DFT results

With HSE (33% exact exchange) defect energies in mass action, we obtain for Mg-doped GaP (10^16.9 cm⁻³) grown at 800 °C with an anion share of 0.5 a decimal logarithm of the hole number density per cubic centimetre of 16.88 and a supersaturation of the dopant of -0.315 eV.
With r2SCAN, we obtain for the (010) surface of La2AlSi2 (space group Cmcm) an electron work function of 2.36 eV.
Calculations on Ga₃InSb₄ deformed to −1.2% strain with HSE with spin-orbit coupling, exact exchange interpolated by composition yield a lowest indirect valley (X or L) energy above the direct valley of 0.284 eV.
Calculations on C1 Cs2 F6 (space group P-4, No. 81) with r2SCAN yield a net magnetic moment μ of 0.00 μ_B/atom.
With r2SCAN, we obtain for Hg1 Mg3 Pd2 (space group P4/mmm, No. 123) a volume per atom of 17.2 Å3/atom.
Calculations on Cu1 F3 Zn1 (space group R-3c, No. 167) with r2SCAN yield a calculated E_gap of 0.20 eV.
Calculations on P1 Rh1 Zr1 (space group Pnma, No. 62) with r2SCAN yield a volume per atom of 15.3 Å3/atom.
With RPBE with the computational hydrogen electrode, we obtain for the Pd/Ir(111) surface strained by −1.3% an oxygen reduction overpotential of 0.631 V.